Calculated properties

compound; system; method; remark; result
gas-phase abstraction pathway from RhCl3 + H to RhCl2 + HCl; -; ωB97M-V//ωB97X-D3(BJ); "this method missed its lab check on activation energies; a ground state's spin is unsure"; activation enthalpy at 298 K (from separated reactants, doublet path) -198.6 kJ/mol
the gas-phase reaction TiI4 + NH3 → TiI3(NH2) + HI; -; PBE0-D3(BJ); "not checked against measurements; the saddle lies below the separated products; the barrier from the reactants' complex may be much higher"; "activation enthalpy at 298 K (one step, from separated reactants) 53.9 kJ/mol; activation entropy at 298 K and 1 bar (one step, from separated reactants) -124 J/(mol K)"
gas-phase reaction CdMe2 + NH3 → CdMe(NH2) + CH4; -; CCSD(T)//PBE0-D3(BJ); "not checked against measurements; a structure keeps a stray imaginary mode; the barrier from the reactants' complex may be much higher"; activation enthalpy at 298 K (one step, from separated reactants) 127.6 kJ/mol
gas-phase ligand-exchange reaction Rh(CH2CHCH2)3 + Al(CH3)3 → Rh(CH2CHCH2)2(CH3) + Al(CH2CHCH2)(CH3)2; -; ωB97M-V//ωB97X-D3(BJ); "not checked against measurements; the saddle lies below the separated products; part of the path wasn't followed, so the barrier may be higher; a lower saddle may exist"; activation enthalpy at 298 K (from separated reactants, singlet path) 52.0 kJ/mol
gas-phase reaction IrHF2 → IrF + HF; -; r2SCAN-D4//PBE0-D3(BJ); "not checked against measurements; the saddle lies below the separated products"; activation enthalpy at 298 K (one step) 154.2 kJ/mol
the gas-phase reaction AsH2(NEt2) → AsH2(NHEt) + C2H4; -; ωB97M(2)//PBE0-D3(BJ); not checked against measurements; activation enthalpy at 298 K (one step) 271.1 kJ/mol
the gas-phase reaction SnCl3(NiPr2) → SnCl3(NHiPr) + propene; -; PBE0-D3(BJ); not checked against measurements; "activation enthalpy at 298 K (one step) 254.2 kJ/mol; activation entropy at 298 K and 1 bar (one step) -4 J/(mol K)"
gas-phase reaction ZrI4 + H2O → ZrI3(OH) + HI; -; ωB97M-V//PBE0-D3(BJ); "not checked against measurements; the barrier from the reactants' complex may be much higher"; "activation enthalpy at 298 K (one step, from separated reactants) 19.1 kJ/mol; Gibbs energy of activation at 298 K and 1 bar (one step, from separated reactants) 57 kJ/mol; Gibbs energy of activation at 500 K and 1 bar (one step, from separated reactants) 84 kJ/mol; Gibbs energy of activation at 700 K and 1 bar (one step, from separated reactants) 109 kJ/mol"
gas-phase reaction Hf(MeCp)2(CH3)2 + Si(NH2)4 → Hf(MeCp)2(CH3)(NH2) + Si(CH3)(NH2)3; "second reactant: a molecular model of an amino group; surface modeled: silicon nitride"; PW6B95-D3(BJ)//ωB97X-D3(BJ); "not checked against measurements; another of the model's groups binds in the highest saddle, which may lie too low; part of the path wasn't followed, so the barrier may be higher"; activation enthalpy at 298 K (from separated reactants, singlet path) 63.9 kJ/mol
gas-phase reaction TiCp(OMe)3 + H2 → TiH(OMe)3 + CpH; -; CCSD(T)//PBE0-D3(BJ); not checked against measurements; activation enthalpy at 298 K (one step, from separated reactants) 207.5 kJ/mol
the gas-phase reaction Sb(NMe2)3 + HF → SbF(NMe2)2 + HNMe2; -; PBE0-D3(BJ); "not checked against measurements; the reactants first form a complex; the barrier from the reactants' complex may be much higher"; "activation enthalpy at 298 K (one step, from separated reactants) -46.4 kJ/mol; activation entropy at 298 K and 1 bar (one step, from separated reactants) -146 J/(mol K)"
the gas-phase reaction Si(OCH3)3(CH2CH2CH3) + SiH3OH → Si(OCH3)2(OSiH3)(CH2CH2CH3) + CH3OH; "second reactant: a molecular model of a lone silanol, in its smallest model; surface modeled: silica"; PBE0-D3(BJ)//ωB97X-D3(BJ); not checked against measurements; activation enthalpy at 298 K (from separated reactants, singlet path) 68.5 kJ/mol
the gas-phase reaction HfCl3(NEtMe) → HfHCl3 + MeN=CHMe; -; r2SCAN-D4//PBE0-D3(BJ); "not checked against measurements; the saddle lies below the separated products"; activation enthalpy at 298 K (one step) 173.1 kJ/mol
insertion SiH(CH3)3(g) + SiH2(g) → CH3SiH2SiH(CH3)CH3(g); -; r2SCAN-D4//ωB97X-D3(BJ); the same calculation in ωB97M-V missed its lab check on activation energies; activation enthalpy at 298 K (from separated reactants, singlet path) 11.7 kJ/mol
the gas-phase protolysis HfI4 + N2H4 → Hf(NH2NH)I3 + HI; -; PW6B95-D3(BJ)//ωB97X-D3(BJ); "the same calculation in ωB97M-V missed its lab check on activation energies; the saddle lies below the separated products"; activation enthalpy at 298 K (from separated reactants, singlet path) -4.0 kJ/mol
gas-phase reaction of MoOCl3 with SiH3N(CH3)2 to give MoO(N(CH3)2)Cl2 and SiH3Cl; -; PW6B95-D3(BJ)//ωB97X-D3(BJ); not checked against measurements; activation enthalpy at 298 K (from separated reactants, doublet path) -28.7 kJ/mol